Sn4PtSe10 (space group P-3m1)
functional: LDA
remark: doubtful: it includes the strain energy of another functional's geometry
formation energy per atom: -0.34 eV atom⁻¹

Hf3SnO8 (space group Immm)
functional: MACE-MPA-0 (machine-learned potential)
formation energy per atom: -3.22 eV atom⁻¹

CsNbO3 (space group Amm2)
functional: r2SCAN
remark: doubtful: it includes the strain energy of another functional's geometry
formation energy per atom: -2.65 eV atom⁻¹

Na₄Ag₂Co₃O₆ (space group C2/c)
functional: PBE+U
formation energy per atom: -1.16 eV atom⁻¹